Simulation summary

Crystal & Symmetry & System & Theory & Remark & Result & measured \\
\hline
magnesium monoxide & P3m1, trigonal & - & mBEEF & - & calculated maximum gap around the Fermi energy 4.507 eV; calculated electronic gap between occupied and empty levels 4.507 eV & MgO (Fm-3m): band gap = 7.7 eV (approximate) \\
ZnMg$_3$S$_3$Te & Pmm2, orthorhombic & - & HSE06 hybrid DFT & - & volume 24.2 Å³ per atom & - \\
Hg$_2$Cd$_4$Mg$_2$AsTe$_7$ & P1, triclinic & small pair separation & r2SCAN meta-GGA & - & pair association energy (negative favors association) -0.042 eV & - \\
Ag$_2$MgGeTe$_4$ & I-42m, tetragonal & (100) surface plane, d$_{slab}$ = 6.3 Å & WC & - & ionization potential (IP) 5.42 eV & - \\
Ta3S2 & I4/mmm & neutral O interstitial, 25-atom cell, from the pure elements & r2SCAN+D3(BJ) & - & defect formation enthalpy ΔH$_f$ -1.60 eV & - \\
PtNiRh$_6$ & Cmmm, orthorhombic & - & r2SCAN meta-GGA & - & average distance between Pt and its 12 nearest neighbours 2.691 Å & - \\
Al$_2$SrP$_2$ & P6$_3$/mmc, hexagonal & neutral P monovacancy, calculated in a cell of 40 atoms & DFT-LDA & doubtful & total magnetic moment per cell 0.481 μB; largest atomic spin magnetic moment 0.018 μB & - \\
GaCuAu$_4$ & - & (010) slab, approximately 11 Å in thickness, {001}-oriented with respect to the parent tetragonal axes & DFT (PBEsol) & - & vacuum work function 5.03 eV & - \\
barium metagermanate & P2$_1$2$_1$2$_1$, orthorhombic & - & HSE06 hybrid DFT & - & calculated minimum direct band gap 5.571 eV & - \\
Pd$_2$Ni$_2$PtZr & Imm2, orthorhombic & - & HSE06 hybrid DFT & - & polycrystalline shear wave velocity 2.605 km s⁻¹; elastic-constant Debye temperature T$_D$ 357.4 K & - \\
CoFe$_5$MnGe & Pm, monoclinic & - & HSE06 hybrid DFT & doubtful: it includes the strain energy of another functional's geometry & E$_f$ -0.04 eV/atom & - \\
Sn$_4$Ga$_6$PdCuCa$_6$ & P-62m, hexagonal & - & r2SCAN meta-GGA & - & volume 22.7 Å³ per atom & - \\